{"compound": "Cd4ZnSe2S2Te", "space_group": "C2, No. 5", "method": "r2SCAN meta-GGA", "ΔE_mix vs. Imm2 Cd4ZnS4Te and Imm2 Cd4ZnSe4Te [meV/atom]": 2.513}